DFT results

r2SCAN+D3(BJ) run on GaIn5S3Se3 (P3m1), +2.25% biaxial strain in the (0001) plane, other dimensions held finished: average nearest-neighbor distance = 2.577 Å, d_min(In–first shell) = 2.550 Å, distance from In to its farthest first-shell neighbor = 2.803 Å
PBEsol run on BaO3Sm2 (P-3m1), on the lattice of BaLa2O3 finished: average nearest-neighbor distance = 2.535 Å, average Sm-site bond length (6 nearest neighbors) = 2.511 Å
r2SCAN run on MoP2 (C2/m), on the lattice of NbP2 finished: average nearest-neighbor distance = 2.463 Å, average Mo-site bond length (8 nearest neighbors) = 2.593 Å
r2SCAN run on AsGa2N (P-4m2), +1.5% shear strain between [110] and [001] finished: average nearest-neighbor distance = 2.162 Å, d_min(Ga–first shell) = 2.027 Å, distance from Ga to its farthest first-shell neighbor = 2.368 Å
r2SCAN run on InGa4P4Sb (R3m), +2.25% shear strain between [11-20] and [1-100] finished: average nearest-neighbor distance = 2.391 Å, d_min(Ga–first shell) = 2.347 Å, distance from Ga to its farthest first-shell neighbor = 2.551 Å
r2SCAN run on In3La3Rh2 (P-62m), on the lattice of Sc3Rh2In3 finished: average nearest-neighbor distance = 2.798 Å, average La-site bond length (12 nearest neighbors) = 3.048 Å
r2SCAN+rVV10 run on GeS2Sb2Te2 (R3m), +3.6% shear strain between [11-20] and [0001] finished: average nearest-neighbor distance = 2.797 Å, d_min(S–first shell) = 2.676 Å
PBEsol run on AuGeInO4 (I-4), on the lattice of AgInGeO4 finished: average nearest-neighbor distance = 1.889 Å, average Au-site bond length (4 nearest neighbors) = 2.331 Å
PBEsol run on MgPd3Ti2 (P4/mmm), on the lattice of MgSc2Pd3 finished: average nearest-neighbor distance = 2.743 Å, average Ti-site bond length (14 nearest neighbors) = 2.943 Å
r2SCAN run on Si3Se4 (Pbam), +1.6% uniaxial strain along [010], other dimensions held finished: average nearest-neighbor distance = 2.455 Å, d_min(Si–first shell) = 2.433 Å, distance from Si to its farthest first-shell neighbor = 3.031 Å
r2SCAN run on Au2MgMo (P4/mmm), on the lattice of MgMoIr2 finished: average nearest-neighbor distance = 2.694 Å, average Au-site bond length (12 nearest neighbors) = 2.769 Å
PBEsol run on B19 MoIr (Pmma), +2% biaxial strain in the (001) plane, other dimensions held finished: average nearest-neighbor distance = 2.748 Å, d_min(Ir–first shell) = 2.748 Å, distance from Ir to its farthest first-shell neighbor = 2.809 Å
r2SCAN run on Br2CaCl4SbTl (C2), +3% uniaxial strain along [001], other dimensions held finished: average nearest-neighbor distance = 2.780 Å, d_min(Sb–first shell) = 2.668 Å, distance from Sb to its farthest first-shell neighbor = 2.827 Å
r2SCAN run on strontia (F-43m), on the lattice of BaO finished: average nearest-neighbor distance = 2.566 Å, average Sr-site bond length (4 nearest neighbors) = 2.566 Å
r2SCAN run on InNV2 (P63/mmc), on the lattice of Ti2InN finished: average nearest-neighbor distance = 2.294 Å, average V-site bond length (3 nearest neighbors) = 2.036 Å
r2SCAN run on CaNi3Zn2 (P6/mmm), on the lattice of CaNi3Al2 finished: average nearest-neighbor distance = 2.512 Å, average Zn-site bond length (6 nearest neighbors) = 2.408 Å
HSE06 run on indium sulphide (R-3c), +4.5% shear strain between [0001] and [1-100] finished: average nearest-neighbor distance = 2.549 Å, d_min(S–first shell) = 2.541 Å, distance from S to its farthest first-shell neighbor = 2.764 Å
HSE06 run on Ag2BGaO4 (I-4), +1.5% biaxial strain in the (001) plane, other dimensions held finished: average nearest-neighbor distance = 1.777 Å, d_min(Ag–first shell) = 2.394 Å, distance from Ag to its farthest first-shell neighbor = 2.492 Å
HSE06 run on hafnium orthosilicate (P63mc), on the lattice of TiSiO4 finished: average nearest-neighbor distance = 1.605 Å, average Hf-site bond length (4 nearest neighbors) = 1.851 Å
r2SCAN run on Br6CsGeSc (P312), +4.5% shear strain between [11-20] and [0001] finished: average nearest-neighbor distance = 2.777 Å, d_min(Br–first shell) = 2.657 Å, distance from Br to its farthest first-shell neighbor = 2.801 Å
r2SCAN run on TeW3 (Pm-3n), on the lattice of Nb3Te finished: average nearest-neighbor distance = 2.712 Å, average W-site bond length (14 nearest neighbors) = 3.061 Å
r2SCAN run on ordered Mg0.75Hg0.25S (P-43m), -2.25% uniaxial strain along [001], other dimensions held finished: average nearest-neighbor distance = 2.444 Å, d_min(Mg–first shell) = 2.429 Å, distance from Mg to its farthest first-shell neighbor = 2.429 Å
r2SCAN run on CoNi3Ga4Ge4 (I-42m), -3.6% uniaxial strain along [110], other dimensions held finished: average nearest-neighbor distance = 2.421 Å, d_min(Ni–first shell) = 2.410 Å, distance from Ni to its farthest first-shell neighbor = 2.762 Å
r2SCAN run on Pt2RuV (P4/mmm), on the lattice of VFePt2 finished: average nearest-neighbor distance = 2.710 Å, average Ru-site bond length (12 nearest neighbors) = 2.714 Å
r2SCAN run on CuInSn (P42/mmc), on the lattice of AuInSn finished: average nearest-neighbor distance = 2.876 Å, average Cu-site bond length (8 nearest neighbors) = 2.876 Å
HSE06 run on gallium(III) arsenide (P42/mnm), +3.6% biaxial strain in the (001) plane, other dimensions held finished: average nearest-neighbor distance = 2.494 Å, d_min(Ga–first shell) = 2.494 Å, distance from Ga to its farthest first-shell neighbor = 2.553 Å
r2SCAN run on CaClNaSe (R3m), on the lattice of NaSrSeCl finished: average nearest-neighbor distance = 2.959 Å, average Ca-site bond length (6 nearest neighbors) = 2.972 Å
r2SCAN run on HfV2N (P4/nmm), on the lattice of HfTa2N (remark: doubtful: two programs disagree under PBEsol) finished: average nearest-neighbor distance = 2.397 Å
r2SCAN run on Ru4Si3Zr (P4/mmm), on the lattice of ZrRu4Al3 finished: average nearest-neighbor distance = 2.617 Å, average Si-site bond length (8 nearest neighbors) = 2.628 Å
r2SCAN run on ordered LaAl1.5Ga0.5 (Pmm2), on the lattice of La2Al3Si finished: average nearest-neighbor distance = 2.776 Å, average Ga-site bond length (3 nearest neighbors) = 2.494 Å
r2SCAN run on Rh5Ni (P4/mmm), +2% uniaxial strain along [001], other dimensions held finished: average nearest-neighbor distance = 2.632 Å, d_min(Ni–first shell) = 2.585 Å, distance from Ni to its farthest first-shell neighbor = 2.679 Å
r2SCAN run on HfSi3C4 (P-4m2), on the lattice of TiSi3C4 finished: average nearest-neighbor distance = 1.899 Å, average Hf-site bond length (4 nearest neighbors) = 2.089 Å